Computed values

[hybrid DFT (HSE06)] ordered Sn0.0625Ge0.9375 (Cm, monoclinic), Li_i (q = 0) center, 48-atom cell: calculated largest eigenvalue gap in the neighborhood of the Fermi level = 0.219 eV, calculated highest occupied to lowest unoccupied eigenvalue gap = 0.000 eV
[HSE06+D3] ScTaS4 (P2/m, monoclinic), freestanding sheet, 2 layers: calculated minimum vertical band gap = 0.782 eV
[sX-LDA] Ba2Ti3Se8 (C2/m), (110) surface, 6.6 Å film: electron affinity = 3.91 eV
[DFT-PBEsol] MoFe4 (I4/m, tetragonal), V_Fe (q = 0) center, 25-atom cell: average outward relaxation of the first-neighbor shell around the defect = -0.021 angstrom, largest host-atom relaxation distance = 0.069 angstrom
[hybrid DFT (HSE06)] Sc2Se3 (C2/c), neutral Se vacancy (site 2 of 2), 30-atom cell, Se-rich (remark: doubtful: it includes the strain energy of another functional's geometry): E_f = 4.18 eV
[DFT (r2SCAN)] BaSr2SnO (P4/mmm): formation energy = -1.66 eV/atom
[hybrid DFT (HSE06)] LaIr4Ge6 (I-42m, tetragonal), (001) surface plane, 13.4 Å film (remark: doubtful: it includes the strain energy of another functional's geometry): E_surf = 1.34 J m⁻²
[DFT-PBEsol] YbAu3 (Pmmn, orthorhombic), (001) surface plane, 15.6 Å film: average nearest-neighbor distance = 2.893 angstrom, z_max − z_min of the slab's atomic positions = 13.89 angstrom, min. internuclear distance = 2.811 angstrom
[CHGNet 0.3.0 (machine-learned potential)] VSnO2 (R-3m, rhombohedral), (11-20) surface plane, 7.6 Å film: E_surf = 0.60 J m⁻²
[DFT-PBEsol] ordered HfS1.2Se0.8 (C2/m, monoclinic), I_Se center (site 1 of 2), 1 in 12 (remark: doubtful: it includes the strain energy of another functional's geometry): substitutional energy = 0.17 eV
[DFT-PBEsol] MgScRhZn (F-43m): bulk modulus B_0 = 104 GPa
[HISS+SOC] beta-AgAlO2, (100) surface plane, 8.0 Å film: electron affinity = 3.71 eV
[hybrid DFT (HSE06)] SrHOI (P63mc, hexagonal), V_H (q = 0) center, 32-atom cell, from the pure elements: E_f = 2.88 eV
[DFT-PBEsol] LaTa2Fe3 (P4/mmm, tetragonal), (110) surface plane, 8.6 Å film: net magnetic moment μ = 0.30 μB per atom
[r²SCAN+rVV10] ordered SnS0.2Te0.8 (C2/m, monoclinic), O_i (q = 0) center, 30-atom cell, from the pure elements (remark: doubtful: the cells may differ in a second way, such as a distortion that only some of them made, so their differences needn't come from the stated change): E_f = -1.17 eV
[DFT (r2SCAN)] SrMgPd5P2 (P4/mmm, tetragonal), Mg_P (q = 0) center, 36-atom cell, from the pure elements: E_f = 1.51 eV
[SG4] SrAu2ZnSn (I-4m2, tetragonal), (100) surface plane, 11.0 Å film: vacuum work function = 3.72 eV
[DFT (r2SCAN)] PtCoNiCu3 (Cm, monoclinic): volumetric mass density = 11.54 g/cm^3, average nearest-neighbor distance = 2.467 angstrom, cell parameter a = 5.242 angstrom, lattice parameter b = 8.496 angstrom, unit-cell parameter c = 6.641 angstrom, interaxial angle β in the conventional cell = 101.5 deg
[DFT-PBEsol] AuCu2Zn (Pmm2, orthorhombic): electronic DOS in a window of about ±0.4 eV centered on the Fermi energy = 0.290 states/eV per atom
[HISS] BaSr3Pd (Pm-3m, cubic): electronic DOS in a window of about ±0.4 eV centered on the Fermi energy = 0.724 states/eV per atom
[AM05] Na2PdS2 (Cmc21, orthorhombic), Pb_Na center (7-fold site), 1 in 12 (remark: doubtful: it includes the strain energy of another functional's geometry): substitutional energy = 1.78 eV
[DFT (r2SCAN)] ordered Zr2.5Ti0.5Sn (Pm, monoclinic): avg. distance from Ti to its 12 NNs = 3.124 angstrom, avg. distance from Zr to its 12 NNs = 3.147 angstrom
[HISS] SrScAgSeTe2 (Cmcm, orthorhombic), O_i (q = 0) center, 36-atom cell: calculated largest eigenvalue gap in the neighborhood of the Fermi level = 1.984 eV, calculated highest occupied to lowest unoccupied eigenvalue gap = 1.984 eV
[DFT (r2SCAN)] LaPtSn2 (P21/m, monoclinic), Bi_Sn center (site 1 of 3), 1 in 16: substitutional energy = 0.40 eV
[MS-PBEl] TaW5Mo2 (I4/mmm, tetragonal): electronic DOS in a window of about ±0.4 eV centered on the Fermi energy = 0.432 states/eV per atom
[DFT (r2SCAN)] ordered Ge1.5Si1.5C4 (R3m, rhombohedral): cell parameter a = 3.094 angstrom, unit-cell parameter c = 52.95 angstrom
[vdW-DF3-opt1] Ti2Mo2N3 (I4/mmm, tetragonal), (100) surface plane, 4.2 Å film: vacuum work function = 3.46 eV
[r²SCAN+D3(BJ)-ATM] Sc4AuGa3 (P4/mmm) (remark: doubtful: it includes the strain energy of another functional's geometry): formation energy = -0.72 eV/atom
[BEEF-vdW] LuIrSn (P-62m, hexagonal), (10-10) surface plane, 6.4 Å film (remark: doubtful: it includes the strain energy of another functional's geometry): E_surf = 1.39 J m⁻²
[optB86b-vdW] LaYSiO5 (Pc, monoclinic) (remark: doubtful: it includes the strain energy of another functional's geometry): formation energy = -3.56 eV/atom
[GAM] orthorhombic perovskite ScVO3: largest single-site spin moment (m_max) = 1.891 μ_B
[DFT (r2SCAN)] ordered Hf0.75Ti0.25N (P4/mmm, tetragonal), C_N center (next to 2 Hf and 4 Ti), 1 in 16: electronic DOS in a window of about ±0.4 eV centered on the Fermi energy = 0.327 states/eV per atom